Computed values

Q: What does r2SCAN on r2SCAN+rVV10 geometries give for a surface O atom (bonded to 2 Si, and to Hf of the adsorbate; 0.5 Å below the adsorbate-free surface's top heavy atom) beside intact adsorbed HfCp(NMe2)3 on a-SiO2 (4.1 F/nm²) (0.69 nm⁻² coverage) (remark: one small patch, and a learned potential made the glass; the surface is metastable, as it has a lower form)?
A: The Bader charge on O in the ground state is -1.59 e and the q_Bader(O) with the core hole (hole charge included) is -0.93 e.

Task: estimate the r2SCAN result for the complex formed by Ge substituting for Zr and Ge substituting for Zr in m-ZrO2 (charge state 0).
Answer: Bader effective charge of an individual O atom at a distance of 1.2 Å from the defect center -1.29 e, Bader effective charge of an individual O atom at a distance of 2.0 Å from the defect center -1.30 e, Bader effective charge of an individual O atom at a distance of 2.1 Å from the defect center -1.29 e, Bader effective charge of an individual O atom at a distance of 2.3 Å from the defect center -1.29 e, Bader effective charge of an individual O atom at a distance of 2.7 Å from the defect center -1.32 e and Bader effective charge of an individual O atom at a distance of 2.8 Å from the defect center -1.34 e

Q: What does r2SCAN on r2SCAN+rVV10 geometries give for a surface O atom (bonded to H and Hf, and to Sn of the adsorbate; level with the adsorbate-free surface's top heavy atom; one of 2 alike) beside reacted Sn(NMe2)4 (turned into C8H25N4Sn (with H from the slab, on Hf and O)) on hydroxyl-terminated monoclinic HfO2 (-111) (terminal OH: 2.3 nm⁻², bridging OH: 2.3 nm⁻², H2O: 2.3 nm⁻²) (0.76 nm⁻² coverage) (remark: other products may be lower)?
A: The Bader charge on O in the ground state is -1.30 e, the q_Bader(O) with the core hole (hole charge included) is -1.00 e and the range (max − min) of O 1s shifts over like atoms in the initial-state approximation is 0.18 eV.